formula; space group; theory; result
MgMnO2; R-3m; r²SCAN+U shifted to the HSE06 gap; "zero-frequency electronic refractive index 1.89; ion-clamped dielectric constant 3.56; refractive index at 589 nm 1.92; birefringence Δn at long wavelengths 0.013; 589 nm birefringence 0.016; Abbe no. 38"
AgTl2LiF8; No. 2; r²SCAN shifted to the HSE06 gap; "zero-frequency electronic refractive index 1.81; ion-clamped dielectric constant 3.27; refractive index at 589 nm 1.65; birefringence Δn at long wavelengths 0.157; 589 nm birefringence 0.363; absorption threshold for vertical transitions at α = 1 μm⁻¹ 1.38 eV"
MgLiKBr4; No. 11; r²SCAN+rVV10 shifted to the HSE06 gap; "zero-frequency electronic refractive index 1.70; ion-clamped dielectric constant 2.90; refractive index at 589 nm 1.73; birefringence Δn at long wavelengths 0.020; 589 nm birefringence 0.021; Abbe no. 37"
BiSr4SbBr2; No. 10; r²SCAN+rVV10 shifted to the HSE06 gap; "zero-frequency electronic refractive index 2.52; ion-clamped dielectric constant 6.37; refractive index at 589 nm 3.04; birefringence Δn at long wavelengths 0.035; 589 nm birefringence 0.153; absorption threshold for vertical transitions at α = 1 μm⁻¹ 1.43 eV"
V2GdPrO8; No. 119; r²SCAN shifted to the HSE06 gap; "zero-frequency electronic refractive index 2.02; ion-clamped dielectric constant 4.09; refractive index at 589 nm 2.07; birefringence Δn at long wavelengths 0.161; 589 nm birefringence 0.175; Abbe no. 28"
VPb2OF6; No. 15; r²SCAN+U shifted to the HSE06 gap; "zero-frequency electronic refractive index 1.78; ion-clamped dielectric constant 3.16; refractive index at 589 nm 1.80; birefringence Δn at long wavelengths 0.079; 589 nm birefringence 0.085; Abbe no. 42"
SnPtO4; No. 65; r²SCAN shifted to the HSE06 gap; "zero-frequency electronic refractive index 2.32; ion-clamped dielectric constant 5.39; refractive index at 589 nm 2.42; birefringence Δn at long wavelengths 0.268; 589 nm birefringence 0.293; absorption threshold for vertical transitions at α = 1 μm⁻¹ 2.87 eV"
InScRb2O4; No. 164; r²SCAN shifted to the HSE06 gap; "zero-frequency electronic refractive index 1.90; ion-clamped dielectric constant 3.60; refractive index at 589 nm 1.93; birefringence Δn at long wavelengths 0.067; 589 nm birefringence 0.072; Abbe no. 35"
1T-platinum disulfide; -; r²SCAN+rVV10 shifted to the HSE06 gap; "zero-frequency electronic refractive index 3.74; ion-clamped dielectric constant 14.0; refractive index at 589 nm 5.45; birefringence Δn at long wavelengths 0.570; 589 nm birefringence 1.175; absorption threshold for vertical transitions at α = 1 μm⁻¹ 1.63 eV"
Nb3K2Br9; No. 12; r²SCAN+rVV10 shifted to the HSE06 gap; "zero-frequency electronic refractive index 2.49; ion-clamped dielectric constant 6.18; refractive index at 589 nm 2.18; birefringence Δn at long wavelengths 0.020; 589 nm birefringence 0.118; absorption threshold for vertical transitions at α = 1 μm⁻¹ 1.48 eV"
HgPF6Cl; No. 5; r²SCAN+rVV10 shifted to the HSE06 gap; "zero-frequency electronic refractive index 1.66; ion-clamped dielectric constant 2.76; refractive index at 589 nm 1.70; birefringence Δn at long wavelengths 0.335; 589 nm birefringence 0.393; Abbe no. 24"
Sr(H2S)(SH)2; Pmc21; r²SCAN+rVV10 shifted to the HSE06 gap; "zero-frequency electronic refractive index 1.91; ion-clamped dielectric constant 3.63; refractive index at 589 nm 1.95; birefringence Δn at long wavelengths 0.126; 589 nm birefringence 0.142; Abbe no. 26"
AmK2F7; No. 15; r²SCAN shifted to the HSE06 gap; "zero-frequency electronic refractive index 1.75; ion-clamped dielectric constant 3.06; refractive index at 589 nm 1.91; birefringence Δn at long wavelengths 0.067; 589 nm birefringence 0.055; absorption threshold for vertical transitions at α = 1 μm⁻¹ 2.38 eV"
InAuLa2Se5; No. 36; r²SCAN+rVV10 shifted to the HSE06 gap; "zero-frequency electronic refractive index 2.99; ion-clamped dielectric constant 8.95; refractive index at 589 nm 3.55; birefringence Δn at long wavelengths 0.046; 589 nm birefringence 0.271; absorption threshold for vertical transitions at α = 1 μm⁻¹ 1.87 eV"
C8H9CuF8N4Sb; No. 129; r²SCAN+rVV10 shifted to the HSE06 gap; "zero-frequency electronic refractive index 1.63; ion-clamped dielectric constant 2.67; refractive index at 589 nm 1.66; birefringence Δn at long wavelengths 0.072; 589 nm birefringence 0.072; Abbe no. 33"
C20H30Li2N2O12; P-1; r²SCAN+rVV10 shifted to the HSE06 gap; "zero-frequency electronic refractive index 1.70; ion-clamped dielectric constant 2.90; refractive index at 589 nm 1.76; birefringence Δn at long wavelengths 0.186; 589 nm birefringence 0.247; Abbe no. 13"
Sm2K3SbTe6; No. 12; r²SCAN+rVV10 shifted to the HSE06 gap; "zero-frequency electronic refractive index 2.79; ion-clamped dielectric constant 7.80; refractive index at 589 nm 3.35; birefringence Δn at long wavelengths 0.286; 589 nm birefringence 0.625; absorption threshold for vertical transitions at α = 1 μm⁻¹ 2.50 eV"
Mn3Fe3Te2O16; P1; r²SCAN+U shifted to the HSE06 gap; "zero-frequency electronic refractive index 2.20; ion-clamped dielectric constant 4.85; refractive index at 589 nm 2.33; birefringence Δn at long wavelengths 0.124; 589 nm birefringence 0.170; absorption threshold for vertical transitions at α = 1 μm⁻¹ 2.55 eV"
Ba3CaF8; I4/mmm; r²SCAN shifted to the HSE06 gap; "zero-frequency electronic refractive index 1.50; ion-clamped dielectric constant 2.25; refractive index at 589 nm 1.51; birefringence Δn at long wavelengths 0.000; 589 nm birefringence 0.000; Abbe no. 94"
C6H12BO4N2Br; No. 1; r²SCAN+rVV10 shifted to the HSE06 gap; "zero-frequency electronic refractive index 1.59; ion-clamped dielectric constant 2.52; refractive index at 589 nm 1.60; birefringence Δn at long wavelengths 0.124; 589 nm birefringence 0.132; Abbe no. 48"
SrP6N12H4; No. 42; r²SCAN shifted to the HSE06 gap; "zero-frequency electronic refractive index 1.88; ion-clamped dielectric constant 3.53; refractive index at 589 nm 1.91; birefringence Δn at long wavelengths 0.018; 589 nm birefringence 0.021; Abbe no. 50"
K3Y2SbTe6; C2/m; r²SCAN+rVV10 shifted to the HSE06 gap; "zero-frequency electronic refractive index 2.77; ion-clamped dielectric constant 7.68; refractive index at 589 nm 3.28; birefringence Δn at long wavelengths 0.274; 589 nm birefringence 0.568; absorption threshold for vertical transitions at α = 1 μm⁻¹ 2.57 eV"
CdMgSe2; No. 160; r²SCAN+rVV10 shifted to the HSE06 gap; "zero-frequency electronic refractive index 2.27; ion-clamped dielectric constant 5.16; refractive index at 589 nm 2.44; birefringence Δn at long wavelengths 0.000; 589 nm birefringence 0.029; absorption threshold for vertical transitions at α = 1 μm⁻¹ 2.35 eV"
Cr2Se9; No. 15; r²SCAN+rVV10 shifted to the HSE06 gap; "zero-frequency electronic refractive index 3.19; ion-clamped dielectric constant 10.2; refractive index at 589 nm 3.94; birefringence Δn at long wavelengths 0.420; 589 nm birefringence 0.672; absorption threshold for vertical transitions at α = 1 μm⁻¹ 1.23 eV"
K3Rb2F5; No. 12; r²SCAN shifted to the HSE06 gap; "zero-frequency electronic refractive index 1.41; ion-clamped dielectric constant 1.98; refractive index at 589 nm 1.41; birefringence Δn at long wavelengths 0.003; 589 nm birefringence 0.003; Abbe no. 94"
lanthanum diselenide; No. 14; r²SCAN+rVV10 shifted to the HSE06 gap; "zero-frequency electronic refractive index 3.27; ion-clamped dielectric constant 10.7; refractive index at 589 nm 4.01; birefringence Δn at long wavelengths 0.831; 589 nm birefringence 1.607; absorption threshold for vertical transitions at α = 1 μm⁻¹ 1.77 eV"
PuTh3Ca4N8; No. 166; r²SCAN shifted to the HSE06 gap; "zero-frequency electronic refractive index 2.62; ion-clamped dielectric constant 6.86; refractive index at 589 nm 2.89; birefringence Δn at long wavelengths 0.261; 589 nm birefringence 0.452; absorption threshold for vertical transitions at α = 1 μm⁻¹ 1.71 eV"
BaPtP2O8; No. 12; r²SCAN shifted to the HSE06 gap; "zero-frequency electronic refractive index 1.85; ion-clamped dielectric constant 3.43; refractive index at 589 nm 1.89; birefringence Δn at long wavelengths 0.072; 589 nm birefringence 0.081; Abbe no. 29"
ScBiTe3; No. 160; r²SCAN+rVV10 shifted to the HSE06 gap; "zero-frequency electronic refractive index 3.90; ion-clamped dielectric constant 15.2; refractive index at 589 nm 5.12; birefringence Δn at long wavelengths 0.127; 589 nm birefringence 0.303; absorption threshold for vertical transitions at α = 1 μm⁻¹ 1.44 eV"
TiMnRbS3; No. 2; r²SCAN shifted to the HSE06 gap; "zero-frequency electronic refractive index 2.51; ion-clamped dielectric constant 6.29; refractive index at 589 nm 2.79; birefringence Δn at long wavelengths 0.525; 589 nm birefringence 1.164; absorption threshold for vertical transitions at α = 1 μm⁻¹ 1.87 eV"
Bi2ClF5; No. 71; r²SCAN shifted to the HSE06 gap + spin-orbit coupling; "zero-frequency electronic refractive index 2.01; ion-clamped dielectric constant 4.02; refractive index at 589 nm 2.08; birefringence Δn at long wavelengths 0.218; 589 nm birefringence 0.273; Abbe no. 19"
Pr2Ti2O7; P21; r²SCAN shifted to the HSE06 gap; "zero-frequency electronic refractive index 2.17; ion-clamped dielectric constant 4.70; refractive index at 589 nm 2.23; birefringence Δn at long wavelengths 0.063; 589 nm birefringence 0.068; Abbe no. 28"